CaHgSi (F-43m) was studied in HSE06, where its computed E_g equals 0.36 eV. InGeSe (R-3m) was studied in HSE06, where its computed E_g equals 0.75 eV. Within HSE06, CdGeTe2 (R3m) is found to have a computed E_g of 0.16 eV. Within HSE06, Cd2GeAs4 (Pnma) is found to have a computed E_g of 0.75 eV. Within r2SCAN+rVV10, As2O2S (P21/c) is found to have a computed E_g of 3.00 eV. MgIn2S4 (Fd-3m) was studied in HSE06, where its computed E_g equals 2.78 eV. RbAuH3 (I4/mmm) was studied in DD-r2SCANH with spin-orbit coupling, where its computed E_g equals 3.43 eV. Na2Cr3Hf4Si3O24 (P1) was studied in r2SCAN, where its computed E_g equals 0.41 eV. Na3LiPd2C8 (Pm) was studied in HSE06, where its computed E_g equals 2.50 eV. Within HSE06, HfP2O6 (P21) is found to have a computed E_g of 6.46 eV. Hf2Zr3B10 (P6/mmm) was studied in r2SCAN, where its computed E_g equals 0.00 eV. Within HSE06, Cd4SiAs4 (P21) is found to have a computed E_g of 0.46 eV. Ra2HfO4 (I4/mmm) was studied in r2SCAN, where its computed E_g equals 3.82 eV. ScS2 (R3m) was studied in rev-vdW-DF2, where its computed E_g equals 0.10 eV. Within HSE06, Cs2(NO3)(N3) (P-421m) is found to have a computed E_g of 3.74 eV. CoO(OH) (R3m) was studied in GW (G0W0@r2SCAN), where its computed E_g equals 2.66 eV. HgSnF6 (P-1) was studied in r2SCAN, where its computed E_g equals 2.87 eV. TmSbTe (P4/nmm) was studied in HSE06 (remark: 4f levels left out), where its computed E_g equals 0.00 eV. Within HSE06, Sr8Be2GeSi5B4O28 (P-4) is found to have a computed E_g of 6.37 eV. TlAl3As4 (Pmn21) was studied in HSE06, where its computed E_g equals 1.46 eV. Within r2SCAN+rVV10, Li2CaSe2 (P-3m1) is found to have a computed E_g of 3.39 eV. Within HSE06, Mn6Al5Si6 (Pmm2) is found to have a computed E_g of 0.00 eV. Within HSE06, (ClF2)(AsF6) (C2/c) is found to have a computed E_g of 5.71 eV. MgIn3SnP5 (C2221) was studied in HSE06, where its computed E_g equals 1.68 eV.